Simulation summary

Compound; Space group; observed; Functional; Electron effective mass [m_e]
RbCuH2F8; C2/m; -; r²SCAN; 9.20
KAuSe2; P4/mbm; -; r²SCAN+rVV10; 0.69
KTl₂UI₆; No. 146; -; r²SCAN+U; 2.80
Sr4Ca4Mn7TiO24; Cm; -; r²SCAN+U; 0.50
zinc telluride (ZnTe); No. 164; ZnTe (cubic (Td), F-43m): electron mass 0.12 m_e (single crystal); r²SCAN+rVV10; 0.17
RbTlCu₂Br₄; No. 23; -; r²SCAN+rVV10; 2.70
Sr3Cr2O8; P-1; -; r²SCAN+U; 7.30
BaNbF₆; No. 2; -; r²SCAN; 15.00
Rb3KCu2Sb2; Pm; -; r²SCAN+rVV10; 0.50
SiH₂Se; No. 52; -; r²SCAN+rVV10; 0.74
3R-tungsten(IV) sulfide; No. 160; -; r²SCAN+rVV10; 0.59
C₁₆H₁₆N₂O₄Se; No. 15; -; r²SCAN+rVV10; 27.00
CaThV2O8; I-4m2; -; r²SCAN; 1.40
zinc tin trioxide (ZnSnO₃); No. 167; -; r²SCAN; 0.22
TlUH₂Br₈; No. 2; -; r²SCAN+rVV10; 10.00
In₂VF₄; No. 139; -; r²SCAN+U; 0.47
gadolinium orthoniobate (GdNbO₄); No. 15; -; r²SCAN; 2.10
Ti₃SBr₇; No. 156; -; r²SCAN+U+rVV10; 2.80
CsNaHg2Br6; R-3; -; r²SCAN+rVV10; 0.60
C₁₃H₁₁Cl₂NO₂S; No. 2; -; r²SCAN+rVV10; 2.80
BaPt₂S₄; No. 11; -; r²SCAN; 0.99
Tl₃CeY₂S₆; No. 12; -; r²SCAN+rVV10; 3.10
CdScPuO₆; No. 163; -; r²SCAN; 2.70
SmV2O6(IO3); Pbcm; -; r²SCAN; 4.90